Relaxed structures from a DFT study of the reaction SiCl4* → SiCl3* + Cl* on Si-terminated C54-TiSi2(111) precovered with 8.8 CH3 per nm²

They can include metastable forms and reference structures, such as a clean host or a free molecule. Learned potentials proposed many of the starting structures, and made any amorphous part.

A slab (C12H36Si48Ti24), relaxed in rev-vdW-DF2 with the first 30 atoms held:
120
Lattice="11.8869 0 0 -3.2621 11.4608 0 0 0 27.5" pbc="T T F"
Si 0.07 2.651 6
Si 6.014 2.651 6
Si 2.945 6.471 6
Si 8.889 6.471 6
Si -0.123 10.292 6
Si 5.82 10.292 6
Si 3.042 1.896 6.934
Si 8.986 1.896 6.934
Si -0.026 5.716 6.934
Si 5.917 5.716 6.934
Si 2.849 9.536 6.934
Si 8.792 9.536 6.934
Ti 5.072 0.384 7.256
Ti 11.016 0.384 7.256
Ti 2.004 4.204 7.256
Ti 7.947 4.204 7.256
Ti -1.065 8.024 7.256
Ti 4.879 8.024 7.256
Ti -0.968 3.448 8.19
Ti 4.975 3.448 8.19
Ti 1.907 7.269 8.19
Ti 7.85 7.269 8.19
Ti -1.162 11.089 8.19
Ti 4.782 11.089 8.19
Si 1.062 1.936 8.512
Si 7.005 1.936 8.512
Si 3.937 5.757 8.512
Si 9.88 5.757 8.512
Si 0.868 9.577 8.512
Si 6.812 9.577 8.512
Si 0.896 5.02 9.447
Si 6.84 5.02 9.447
Si 3.996 1.212 9.457
Si 9.939 1.213 9.457
Si -2.122 8.828 9.487
Si 3.822 8.828 9.488
Si 2.912 3.451 9.707
Si 8.856 3.452 9.707
Si 2.719 11.073 9.696
Si 8.661 11.074 9.695
Si -0.136 7.277 9.774
Si 5.808 7.277 9.775
Si 2.77 6.42 10.428
Si 8.714 6.42 10.429
Si -0.054 2.726 10.544
Si 5.89 2.726 10.544
Si -0.195 10.371 10.696
Si 5.749 10.372 10.696
Ti 1.953 1.216 11.064
Ti 7.896 1.216 11.064
Ti -1.04 5.026 11.12
Ti 4.903 5.026 11.118
Ti 1.784 8.72 11.182
Ti 7.726 8.72 11.182
Ti 4.94 0.401 11.894
Ti 10.884 0.403 11.892
Ti 1.866 4.189 11.888
Ti 7.809 4.188 11.887
Ti -1.044 8.129 11.986
Ti 4.902 8.13 11.987
Si -2.288 10.378 12.009
Si 3.658 10.378 12.012
Si 3.913 2.737 12.338
Si 9.856 2.737 12.34
Si 2.959 6.534 12.674
Si 8.902 6.533 12.676
Si 0.551 6.248 12.937
Si 6.494 6.245 12.938
Si 0.374 2.388 13.045
Si 6.318 2.385 13.045
Si 0.827 9.522 13.633
Si 6.771 9.517 13.635
H 2.806 0.292 13.937
H 8.754 0.291 13.936
H 4.55 0.699 13.937
H 10.501 0.691 13.938
H -1.667 8.267 13.918
H 4.276 8.264 13.919
C 3.361 3.48 14.066
C 9.304 3.48 14.068
H 2.428 4.093 14.073
H 8.37 4.092 14.075
C 0.542 11.363 14.171
C 6.488 11.358 14.172
C -0.872 8.914 14.372
C 5.072 8.909 14.375
H 4.149 4.131 14.466
H 10.092 4.131 14.468
H -1.402 9.807 14.72
H 4.544 9.803 14.724
H 3.165 2.647 14.758
H 9.109 2.646 14.759
C 0.346 5.984 14.846
C 6.288 5.977 14.846
C 0.449 2.108 14.968
C 6.391 2.101 14.967
H 2.491 8.116 15.037
H 8.435 8.109 15.035
H 0.682 4.971 15.111
H 6.615 4.96 15.107
H -0.717 6.066 15.123
H 5.225 6.067 15.124
C 1.959 9.071 15.11
C 7.903 9.064 15.111
H 0.908 1.127 15.174
H 6.835 1.113 15.172
H 2.697 9.873 15.238
H 8.641 9.866 15.242
H -0.581 8.328 15.255
H 5.363 8.32 15.257
H 0.639 11.299 15.269
H 6.584 11.296 15.27
H -0.558 2.108 15.409
H 5.385 2.118 15.41
H 1.042 2.877 15.481
H 6.997 2.861 15.48
H 0.92 6.692 15.458
H 6.867 6.678 15.459
H 7.281 9.046 16.021
H 1.337 9.056 16.02
